First-principles data

| Crystal | Symmetry | Functional | Volume [Å³ per atom] |
|---|---|---|---|
| tetragonal Bi1 Ca1 I1 O2 | I4mm, #107 | r2SCAN+D3(BJ) | 21 |
| orthorhombic S3 Se1 Zr6 | Amm2, #38 | HSE06 hybrid DFT | 20 |
| orthorhombic Al1 B1 In2 Sb4 | Amm2, #38 | MACE-MPA-0 (machine-learned potential) | 30 |
| tetragonal Ga1 In4 Ti5 | P4/mmm, #123 | DFT (PBEsol) | 18 |
| monoclinic Ga3 La1 | C2/m, #12 | r2SCAN+D4 | 21 |
| monoclinic C8 Mo1 Nb2 Ta5 | Pm, #6 | PET-OMAD-S (machine-learned potential) | 11 |
| tetragonal As1 Hf2 Si1 Te2 | P$\bar{4}$m2, #115 | r2SCAN+D3(BJ) | 23 |
| Cd4BeSTe4 | Cm | r2SCAN meta-GGA | 31 |